Simulation summary

K₂Er₂B₂SeO₁₀ (P2₁/c) | DFT (r2SCAN) | bulk modulus B 125 GPa